Calculated properties

[TASK on r2SCAN+rVV10 geometries] a shorted capacitor of tetragonal (P4mm) PbTiO3 (001) between Pt(001) electrodes, 13 cation planes thick, ending in PbO, fcc Pt strained to fit the film, abrupt single-domain model (remark: the same calculation in HSE06 missed its lab check): electron barrier (interface that the polarization points away from) = 1.56 eV, electron barrier (interface that the polarization points toward) = 1.11 eV, hole barrier (interface that the polarization points away from) = 0.99 eV, hole barrier (interface that the polarization points toward) = 1.43 eV
[PBEsol on r2SCAN+rVV10 geometries] (001)-oriented polar orthorhombic Hf0.5Zr0.5O2 (space group Pca2_1) between short-circuited titanium-terminated TiN(111) electrodes, film: 8 cation layers of ordered alloy, electrodes: rock-salt TiN strained to film, model: abrupt and single-domain, P reference: cubic fluorite, top interface: 1/2 O added per outermost cation, P direction: toward top (remark: the same calculation in HSE06 missed its lab check): electron barrier (interface that the polarization points away from) = 0.74 eV, electron barrier (interface that the polarization points toward) = 0.39 eV, hole barrier (interface that the polarization points away from) = 3.31 eV, hole barrier (interface that the polarization points toward) = 3.66 eV
[RPBE on r2SCAN+rVV10 geometries] short-circuited SrRuO3/PbTiO3/SrRuO3 (001) capacitor with a tetragonal P4mm film and SrO-terminated electrodes, 17 cation layers, TiO2-terminated, -3% biaxial strain, cubic perovskite SrRuO3 strained to match the film, abrupt interfaces, single domain (remark: the same calculation in HSE06 missed its lab check; sensitive to spin; carriers spilled into the film in r2SCAN+rVV10, so barriers and fields reflect a pinned band edge, not the interface): electron barrier (interface that the polarization points away from) = 1.91 eV, electron barrier (interface that the polarization points toward) = -0.54 eV, hole barrier (interface that the polarization points away from) = -0.15 eV, hole barrier (interface that the polarization points toward) = 2.30 eV
[spin-polarized r2SCAN+rVV10 on geometries relaxed without spin] CoAl/HfO2/CoAl capacitor (polar Pca2_1 (001) film, (110) electrodes, short-circuited), 8 cation layers, mismatch taken up by straining the CsCl-type CoAl, abrupt interfaces, no domain walls, P = 0 taken at cubic fluorite (remark: the same calculation in HSE06 missed its lab check; the electrode is strained by up to 7.3%): electron barrier (interface that the polarization points away from) = 1.75 eV, electron barrier (interface that the polarization points toward) = 2.77 eV, hole barrier (interface that the polarization points away from) = 3.29 eV, hole barrier (interface that the polarization points toward) = 2.27 eV
[RPBE on r2SCAN+rVV10 geometries] zero-bias MIM junction of FE Hf0.5Zr0.5O2(001) (Pca2_1) with W(110) on both sides, 8 cation planes thick, ordered alloy, bcc W strained to fit the film, abrupt single-domain model, polarization counted from cubic fluorite, with Ta in place of all the outermost cations and 1/2 O added for each outermost cation at its top interface, polarized away from the top interface (remark: the same calculation in HSE06 missed its lab check): electron barrier (interface that the polarization points away from) = 1.73 eV, electron barrier (interface that the polarization points toward) = 1.77 eV, hole barrier (interface that the polarization points away from) = 2.47 eV, hole barrier (interface that the polarization points toward) = 2.43 eV
[LDA on r2SCAN+rVV10 geometries] a shorted capacitor of polar (Pca21) Hf0.5Zr0.5O2 (001) between SrO-ended SrVO3(001) electrodes, 8 cation planes thick, ordered alloy, cubic perovskite SrVO3 strained to fit the film, abrupt single-domain model, polarization counted from cubic fluorite (remark: the same calculation in HSE06 missed its lab check; the electrode is strained by up to 6.8%; sensitive to spin): electron barrier (interface that the polarization points away from) = 1.44 eV, electron barrier (interface that the polarization points toward) = 1.78 eV, hole barrier (interface that the polarization points away from) = 2.55 eV, hole barrier (interface that the polarization points toward) = 2.22 eV
[LDA on r2SCAN+rVV10 geometries] a shorted capacitor of polar (Pca21) ZrO2 (111) between Pt(111) electrodes, 6 cation planes thick, fcc Pt strained to fit the film, abrupt single-domain model, polarization counted from cubic fluorite (remark: the same calculation in HSE06 missed its lab check): electron barrier (interface that the polarization points away from) = 1.94 eV, electron barrier (interface that the polarization points toward) = 1.85 eV, hole barrier (interface that the polarization points away from) = 1.84 eV, hole barrier (interface that the polarization points toward) = 1.92 eV
[PBEsol with a finer k-mesh on r2SCAN+rVV10 geometries] a shorted capacitor of tetragonal (P4mm) KNbO3 (001) between TiC(001) electrodes, 17 cation planes thick, ending in KO, rock-salt TiC strained to fit the film, abrupt single-domain model (remark: the same calculation in HSE06 missed its lab check; the electrode is strained by up to 8.1%; sensitive to the k-mesh; carriers spilled into the film in r2SCAN+rVV10, so barriers and fields reflect a pinned band edge, not the interface): electron barrier (interface that the polarization points away from) = 0.15 eV, electron barrier (interface that the polarization points toward) = -0.37 eV, hole barrier (interface that the polarization points away from) = 1.39 eV, hole barrier (interface that the polarization points toward) = 1.91 eV
[HSE06 band edges on the r2SCAN+rVV10 line-up] (001)-oriented polar orthorhombic Hf0.5Zr0.5O2 (space group Pca2_1) between short-circuited carbon-terminated TiC(111) electrodes, 8 cation planes thick, ordered alloy, rock-salt TiC strained to fit the film, single domain, polarization counted from cubic fluorite (remark: this method missed its lab check; an electrode reconstructed; an interface reacted): electron barrier (interface that the polarization points away from) = 2.41 eV, electron barrier (interface that the polarization points toward) = 2.62 eV, hole barrier (interface that the polarization points away from) = 3.41 eV, hole barrier (interface that the polarization points toward) = 3.19 eV
[HSE06 band edges on the r2SCAN+rVV10 line-up] tetragonal P4mm PbZr0.5Ti0.5O3(001) ferroelectric capacitor with Pt(001) electrodes under short-circuit boundary conditions, 17 cation planes thick, ending in (Zr,Ti)O2, ordered alloy, fcc Pt strained to fit the film, abrupt single-domain model (remark: this method missed its lab check): electron barrier (interface that the polarization points away from) = 1.75 eV, electron barrier (interface that the polarization points toward) = 1.33 eV, hole barrier (interface that the polarization points away from) = 1.79 eV, hole barrier (interface that the polarization points toward) = 2.20 eV
[HSE06 band edges on the r2SCAN+rVV10 line-up] tetragonal P4mm PbZr0.5Ti0.5O3(001) ferroelectric capacitor with Al(001) electrodes under short-circuit boundary conditions, 17 cation planes thick, ending in PbO, ordered alloy, fcc Al strained to fit the film, abrupt single-domain model (remark: this method missed its lab check; an electrode reconstructed): electron barrier (interface that the polarization points away from) = 1.43 eV, electron barrier (interface that the polarization points toward) = 0.72 eV, hole barrier (interface that the polarization points away from) = 2.11 eV, hole barrier (interface that the polarization points toward) = 2.82 eV
[PBEsol with a finer k-mesh on r2SCAN+rVV10 geometries] polar orthorhombic HfO2(111) thin film (space group Pca2_1) with nitrogen-terminated VN(111) top and bottom electrodes shorted together, 6 cation monolayers, rocksalt VN epitaxially strained to the ferroelectric, atomically sharp interfaces, monodomain, P referenced to the Fm-3m fluorite phase (remark: the same calculation in HSE06 missed its lab check; the electrode is strained by up to 7.3%; an electrode reconstructed; sensitive to the k-mesh; sensitive to spin): electron barrier (interface that the polarization points away from) = 1.42 eV, electron barrier (interface that the polarization points toward) = 1.60 eV, hole barrier (interface that the polarization points away from) = 2.96 eV, hole barrier (interface that the polarization points toward) = 2.78 eV